DFT results

Crystal & Symmetry & System & Functional & Remark & Density of states within about 0.2 eV of the Fermi energy [states/eV per atom] \\
\hline
TiAs2(010) slab & Pnnm & 3.3 Å film & PBEsol & doubtful & 0.542 \\